Calculated properties

## MgAg2GeS4 (I-42m)
LDA results
volume: 21.1 Å³ per atom

## LiLaS<sub>2</sub> (P-3m1), at the lattice parameters of LiYS<sub>2</sub>
SCAN0 results
calculated smallest direct gap: 3.576 eV

## RuCuAl<sub>2</sub> (P6<sub>3</sub>mc)
MACE-MPA-0 (machine-learned potential) results
elastic constant C44: 35.55 GPa
Poisson's ratio (Hill average): 0.312
longitudinal speed of sound in a polycrystal: 5.656 km/s
transverse speed of sound in a polycrystal: 2.955 km/s
elastic Debye temperature: 403.1 K

## BaCu<sub>2</sub>O<sub>2</sub> (I4<sub>1</sub>/amd), +4.5% shear, axes [100] and [001]
r2SCAN results
lowest optical phonon at the zone centre (negative if imaginary): 49.73 cm⁻¹

## W2Ag2CuAl3 (P4mm)
vdW-DF-cx results
density of states within about 0.2 eV of the Fermi level: 0.558 states/eV per atom

## Ca<sub>4</sub>BiTeSBr (I-4m2)
r²SCAN+D3(BJ) results
volume: 29.2 Å³ per atom

## SrZnGa<sub>4</sub> (P6/mmm)
HISS results
volume: 20.7 Å³ per atom

## ZnSc4C2S (P-6m2)
PET-OMat-S (machine-learned potential) results
formation energy: -0.87 eV per atom

## Hf<sub>3</sub>TaPd<sub>2</sub> (P4mm)
mBEEF results
formation energy: -0.46 eV per atom

## Y<sub>2</sub>N (R-3m)
AM05 results
density of states within about 0.2 eV of the Fermi level: 1.045 states/eV per atom

## Cd4Te3Se (P-43m)
PBEsol results
electron effective mass: 0.05 electron masses

## TiPtS3Se (P3m1), -0.8% biaxial strain in the (0001) plane
rVV10 results
density of states within about 0.2 eV of the Fermi level: 0.258 states/eV per atom
energy relative to the unstrained cell: 1.256 meV/atom
mean in-plane stress, positive in tension: -1.244 GPa

## Sr<sub>2</sub>P (R-3m)
HSE06+D3(BJ) results
calculated band gap: 0.00 eV

## RuO4 (C2/c), at 1.5 GPa
r²SCAN+D3(BJ) results
remark: without LO-TO splitting
highest zone-center phonon: 995 cm⁻¹

## H<sub>2</sub>InCl<sub>5</sub> (P1)
HSE06+D3(BJ) results
calculated band gap: 4.92 eV

## LiHf4InC2 (P-6m2)
SCAN+rVV10 results
density of states within about 0.2 eV of the Fermi level: 0.502 states/eV per atom

## VSiGe (P3212)
PBEsol results
remark: without LO-TO splitting
highest zone-center phonon: 365 cm⁻¹

## PdSnS2 (R-3m), on the lattice of PdSnSe2
PBEsol results
resistivity times mean free path, ρλ (in the basal plane): 9.562 10⁻¹⁶ Ω m²
resistivity times mean free path, ρλ (along c): 9.453 10⁻¹⁶ Ω m²

## NaInSTe (Cc), at the lattice parameters of NaGaSTe
DD-r²SCANH results
calculated smallest direct gap: 3.266 eV

## MgZn2In2Se6 (P1), +2% biaxial strain in the (100) plane
HSE06 results
volume: 27.5 Å³ per atom

## Ta<sub>2</sub>CoAl<sub>3</sub> (R-3m)
MACE-MPA-0 (machine-learned potential) results
elastic constant C44: 104.0 GPa
Poisson's ratio (Hill average): 0.259
longitudinal speed of sound in a polycrystal: 5.812 km/s
transverse speed of sound in a polycrystal: 3.313 km/s
elastic Debye temperature: 446.4 K

## Mo4SeTe7 (Cm)
evGW@r²SCAN results
calculated smallest direct gap: 1.413 eV

## InTaSe<sub>4</sub> (P2/c)
SevenNet-l3i5 (machine-learned potential) results
lowest optical phonon at the zone centre (negative if imaginary): 19.59 cm⁻¹

## ZrCd<sub>2</sub> (Fddd), at the lattice parameters of ZrSn<sub>2</sub>
HSE06 results
density of states within about 0.2 eV of the Fermi level: 0.789 states/eV per atom

## PdIn<sub>2</sub> (I4/mcm), biaxially strained by +1.6% in the (100) plane, cell otherwise fixed
r2SCAN results
mean distance to the nearest neighbour: 2.849 Å
shortest distance from In to its first shell of neighbours: 2.849 Å
longest distance from In to its first shell of neighbours: 3.681 Å

## H<sub>4</sub>GeNCl<sub>3</sub> (R3)
vdW-DF2 results
remark: without LO-TO splitting
highest zone-center phonon: 3290 cm⁻¹

## Zr6CuIn (Pm-3)
LDA results
formation energy: -0.17 eV per atom

## Al2B (P-3m1)
LDA results
volume: 12.3 Å³ per atom

## tetragonal zircon BiVO4 (I41/amd), +2.25% biaxial strain in the (001) plane, other dimensions held
PBEsol results
calculated smallest direct gap: 2.776 eV

## NaBeSb (P-6m2)
HSE06 results
calculated smallest direct gap: 1.913 eV

## Sc<sub>4</sub>C<sub>3</sub> (I-43d)
WC results
calculated band gap: 0.30 eV

## ScHf4Cu (P4/mmm)
PBEsol results
density of states within about 0.2 eV of the Fermi level: 1.169 states/eV per atom
shear modulus (Hill average): 43.75 GPa
Young's modulus (Hill average): 114.0 GPa
elastic constant C11: 171.8 GPa
elastic constant C12: 51.80 GPa
elastic constant C13: 79.52 GPa